DFT results

Compound  System  Functional  Remark  Core-level Hf 4f7/2 binding energy (from the vacuum level of the adsorbate-free surface, calibrated to one measured line) [eV]
clean monoclinic HfO2(-111) surface  surface Hf atom (bonded to 6 O, and to F of the adsorbate; 1.1 Å below the adsorbate-free surface's top heavy atom) beside intact adsorbed CHF3, surface concentration Γ = 0.76 nm⁻²  HSE06 ΔSCF on r2SCAN+rVV10 geometries  its lab check passed, but had no case like this; its calibration, in a metal, may not carry over; less sure for a transition metal in a compound  21.87